Calculated properties

Formula, Space group, System, Method, Result
ordered Ge₂.₅Si₀.₅N₄, F4̄3m, +1.5% uniaxial strain parallel to [111], HSE06@PBE, computed VBM–CBM gap 3.1 eV
InLiO₆P₂, C2, -, PBE0@PBE, computed VBM–CBM gap 4.1 eV
CGe₂Pb, P3m1, under 2 GPa pressure, r²SCAN+rVV10, volume strain ε_V -2.513 %
INPb₂, R3̄m, -, DFT-r2SCAN, lattice parameter a 3.908 angstrom; lattice parameter c 23.57 angstrom; mass density 8.872 g cm⁻³; mean nearest-neighbour distance 2.824 angstrom